Computed values

Within HSE06, the Sr_{Hf}–Sr_{Hf} complex in ordered Hf0.5Zr0.5O2 (Pc) (polar orthorhombic phase, Hf and Zr in alternate (001) planes, charge -1, spin 1/2, about C1 symmetry, nucleus: Zr with 7 O at 2.03 to 2.38 Å, 2.11 Å from the atom with the most spin) (remark: this charge is never the stable one; the isotropic part is numerically unsure by about 3 MHz; the isotropic part lacks core polarization) is found to have an isotropic ⁹¹Zr HFCC of 14.7 MHz. interstitial oxygen in amorphous Ga2O3 (mean over 9 sites with 3 Ga around the defect's anion, Fermi level at the conduction band minimum, against ½O2) was studied in HSE06 (remark: a learned potential made the glass; not checked against measurements, and a related check on crystals missed), where its energy of formation for charge state -2 equals -2.30 eV.